PBEsol+U predicts that the TlCrOsO6(11-20) surface (P312) (10.2 Å thick film) (remark: doubtful: it includes the strain energy of another functional's geometry) has a surface energy of 0.41 J/m². HISS predicts that the Mg3Y3Cu2Ga(10-10) surface (P-62m) (6.4 Å thick film) (remark: doubtful: it includes the strain energy of another functional's geometry) has a surface energy of 1.28 J/m². r2SCAN gives the YPdGa(001) surface (Pnma) (3.8 Å thick film) a surface energy of 1.36 J/m². HSE06 predicts that the (110) surface of TiCu8 (I4/mmm) (10.9 Å film) (remark: doubtful: it includes the strain energy of another functional's geometry) has a surface energy of 1.24 J/m². HSE06 gives the CaGa2SiN4(100) surface (I-42m) (9.8 Å thick film) a surface energy of 2.30 J/m². PBEsol predicts that the Pd3Sb2(010) surface (Ibam) (21.7 Å thick film) has a surface energy of 0.70 J/m². HSE06 gives the HgGeS(11-20) surface (P3m1) (10.7 Å thick film) (remark: doubtful: it includes the strain energy of another functional's geometry) a surface energy of 0.18 J/m². HSE06 gives the LaSc5Rh4(110) surface (P4/mmm) (9.1 Å thick film) (remark: doubtful: it includes the strain energy of another functional's geometry) a surface energy of 1.43 J/m². HSE06 predicts that the SnBiSe3(010) surface (P21/m) (4.0 Å thick film) (remark: doubtful: it includes the strain energy of another functional's geometry) has a surface energy of 0.20 J/m². MACE-MPA-0 (machine-learned potential) predicts that the Hf3TiPd2(110) surface (P4mm) (6.8 Å thick film) has a surface energy of 1.68 J/m². HSE06 gives the In4GaP4As(100) surface (Imm2) (8.2 Å thick film) a surface energy of 0.65 J/m². r2SCAN predicts that the Y2Ni2Sn(010) surface (Immm) (5.6 Å thick film) has a surface energy of 1.27 J/m². r2SCAN gives the wolframite-type iron(II) molybdate(110) surface (7.1 Å thick film) (remark: doubtful: it includes the strain energy of another functional's geometry) a surface energy of 1.54 J/m². PET-OMat-S (machine-learned potential) gives the (110) surface of VWSn (I4/mmm) (4.5 Å film) a surface energy of 1.73 J/m². r2SCAN predicts that the (100) surface of LaRhAgGa2 (P4/nmm) (8.6 Å film) has a surface energy of 1.18 J/m². r2SCAN+SOC gives the YTiNbIr2(100) surface (I-4m2) (8.6 Å thick film) a surface energy of 2.05 J/m². r2SCAN predicts that the (110) surface of NbMo (Pm-3m) (13.6 Å film) has a surface energy of 2.75 J/m². PET-MAD-S 1.6 (machine-learned potential) predicts that the ScPt2In(110) surface (P4/mmm) (17.0 Å thick film) has a surface energy of 1.01 J/m². r2SCAN predicts that the TaPt2(001) surface (Cmcm) (11.8 Å thick film) has a surface energy of 1.95 J/m². HSE06 predicts that the RbCaSb(100) surface (P4/nmm) (13.3 Å thick film) has a surface energy of 0.44 J/m². PET-OMat-S (machine-learned potential) gives the (100) surface of Nb2IrSi2 (P4/mbm) (9.2 Å film) a surface energy of 2.24 J/m². PBEsol predicts that the HgGa2Se2(010) surface (C2/m) (3.7 Å thick film) has a surface energy of 0.40 J/m². r2SCAN gives the Ca2BN2F(001) surface (Pnma) (9.9 Å thick film) a surface energy of 0.88 J/m². PBEsol gives the AgSn2Se3(010) surface (Immm) (5.7 Å thick film) a surface energy of 0.23 J/m².